First-principles data

| Formula | Case | Method | Remark | Result |
|---|---|---|---|---|
| clean Cu(111) | reaction Hf(MeCp)2Me(OMe) → Hf(MeCp)2(OMe)* + Me* (Hf(MeCp)2Me(OMe) = methoxo(methyl)bis(methylcyclopentadienyl)hafnium) at a full inhibitor layer of acetylacetone (enol) (bound by Hacac → C5H7O2* + ½ H2; 2.7 per nm²), less one molecule per cell,, 1.48 nm² cell, gas at 10 Pa | transition-state theory on r2SCAN+rVV10 | not checked against measurements; a lower path may exist; from a constrained structure, not a true saddle; the inhibitors move aside, over an unknown barrier; with estimated vibrations | Arrhenius activation energy of the reaction from the adsorbed state (250 °C) 1.30 eV; log10 of the prefactor of the reaction from the adsorbed state in s⁻¹ (250 °C) 11.6; log10 of the rate constant of the reaction from the adsorbed state in s⁻¹ (250 °C) -0.9; log10 of the reverse rate constant in s⁻¹ (250 °C) 4.7; log10 of the forward rate per site in s⁻¹, ignoring the reverse reaction (250 °C) -5.1 |
| amorphous Si3N4 surface with 4.3 NH2 nm⁻² and 4.3 NH nm⁻² | reaction N-H* + MoCl5 → N-MoCl4* + HCl at a full inhibitor layer of hexafluoroacetylacetone (enol) (bound by Hhfac + NH2* → C5HO2F6* + NH3; 1.7 per nm²), 1.16 nm² cell, gas at 10 Pa | transition-state theory on optB88-vdW//r2SCAN+rVV10 | not checked against measurements; its edge-sharing tetrahedra may be unusually reactive; one patch of a glass that a learned potential made; the slab has a lower form; with estimated vibrations | Arrhenius activation energy of the reaction from the adsorbed state (400 °C) 1.28 eV; log10 of the rate constant of the reaction from the adsorbed state in s⁻¹ (400 °C) 1.9; log10 of the reverse rate constant in s⁻¹ (400 °C) 11.0; log10 of the reaction probability per collision (400 °C) -9.7 |
| clean Ru(0001) | reaction [C4H9O3P]H* + HfCp(NMe2)3 → [C4H9O3P]Hf(C5H5)(NMe2)2* + HNMe2 (HfCp(NMe2)3 = (cyclopentadienyl)tris(dimethylamido)hafnium) at a full inhibitor layer of butylphosphonic acid (bound by BuPO3H2 → PC4H10O3* + ½ H2; 5.7 per nm²), less one molecule per cell,, 1.57 nm² cell, gas at 10 Pa | transition-state theory on r2SCAN+rVV10 | not checked against measurements; an unconfirmed saddle; the reference layer relaxed to a lower form; with estimated vibrations | Arrhenius activation energy of the reaction from the adsorbed state (250 °C) 2.08 eV; log10 of the prefactor of the reaction from the adsorbed state in s⁻¹ (250 °C) 8.4; log10 of the rate constant of the reaction from the adsorbed state in s⁻¹ (250 °C) -11.7; log10 of the reaction probability per collision (250 °C) -25.8 |
| clean Mo(110) | reaction [CHO2]* + Mo(CO)6 → [CHO2]Mo(CO)5* + CO at a full inhibitor layer of HCOOH (bound by HCOOH → CHO2* + ½ H2; 7.2 per nm²), 1.54 nm² cell, gas at 10 Pa | transition-state theory on r2SCAN+rVV10 | not checked against measurements; with estimated vibrations | Arrhenius activation energy of the reaction from the adsorbed state (250 °C) 1.56 eV; log10 of the prefactor of the reaction from the adsorbed state in s⁻¹ (250 °C) 9.0; log10 of the rate constant of the reaction from the adsorbed state in s⁻¹ (250 °C) -6.1; log10 of the reverse rate constant in s⁻¹ (250 °C) 8.0; log10 of the reaction probability per collision (250 °C) -19.8 |
| AlN(0001), with NH2 on three in four of the top Al atoms and NH3 on the rest | reaction NH2* + EtOH → OEt* + NH3 (EtOH = ethanol), 1.00 nm² cell, gas at 10 Pa | transition-state theory on HSE06-D3(BJ)//r2SCAN+rVV10 | r2SCAN+rVV10 missed its lab check on sticking probabilities; an unconfirmed saddle; the polar slab has an unscreened field; with estimated vibrations | Arrhenius activation energy of the reaction from the adsorbed state (250 °C) 2.85 eV; log10 of the rate constant of the reaction from the adsorbed state in s⁻¹ (250 °C) -14.5; log10 of the reaction probability per collision (250 °C) -30.0 |
| methylated amorphous SiO2 with 2.8 Si-CH3/nm² and 1.4 OH/nm² (model of SiOCH) | reaction O-H* + Ru(EtCp)2 → O-Ru(EtCp)* + EtCpH (Ru(EtCp)2 = bis(ethylcyclopentadienyl)ruthenium) at a full inhibitor layer of (dimethylamino)dimethyl(3,3,3-trifluoropropyl)silane (bound by SiMe2(C2H4CF3)(NMe2) + H* → SiC5H10F3* + C2H7N; 0.7 per nm²), 1.45 nm² cell, gas at 10 Pa | transition-state theory on optB88-vdW//r2SCAN+rVV10 | not checked against measurements; an unconfirmed saddle; includes a rearrangement of the surface; one patch of a glass that a learned potential made; the slab may have a lower form; with estimated vibrations | Arrhenius activation energy of the reaction from the adsorbed state (250 °C) 2.35 eV; log10 of the rate constant of the reaction from the adsorbed state in s⁻¹ (250 °C) -9.5; log10 of the reverse rate constant in s⁻¹ (250 °C) 6.4; log10 of the reaction probability per collision (250 °C) -20.1 |
| amorphous Al2O3 surface with an OH density of 7.2 nm⁻² | reaction [C4H9O3P]H* + Mo(NtBu)2(NMe2)2 → [C4H9O3P]Mo(NtBu)2(NMe2)* + HNMe2 (Mo(NtBu)2(NMe2)2 = bis(tert-butylimido)bis(dimethylamido)molybdenum) at a full inhibitor layer of butylphosphonic acid (bound by BuPO3H2 + OH* → PC4H10O3* + H2O; 5.4 per nm²), 1.11 nm² cell, gas at 10 Pa | transition-state theory on HSE06-D3(BJ)//r2SCAN+rVV10 | not checked against measurements; crowded by its periodic images; one patch of a glass that a learned potential made; the reference layer relaxed to a lower form; the slab has a lower form; with estimated vibrations | Arrhenius activation energy of the reaction from the adsorbed state (250 °C) 1.29 eV; log10 of the rate constant of the reaction from the adsorbed state in s⁻¹ (250 °C) 0.1 |
| amorphous HfO2 surface with an OH density of 6.7 nm⁻² | reaction O-H* + Hf(NMe2)4 → O-Hf(NMe2)3* + HNMe2 (Hf(NMe2)4 = tetrakis(dimethylamido)hafnium) at a full inhibitor layer of butylamine (bound by BuNH2 + OH* → C4H10N* + H2O; 4.2 per nm²), less one molecule per cell,, 1.19 nm² cell, gas at 10 Pa | transition-state theory on r2SCAN+rVV10 | not checked against measurements; from a constrained structure, not a true saddle; one patch of a glass that a learned potential made; the top may be a constrained point on the way into the layer; with estimated vibrations | Arrhenius activation energy of the reaction from the adsorbed state (250 °C) 0.60 eV; log10 of the prefactor of the reaction from the adsorbed state in s⁻¹ (250 °C) 7.5; log10 of the rate constant of the reaction from the adsorbed state in s⁻¹ (250 °C) 1.7; log10 of the reaction probability per collision (250 °C) -9.9 |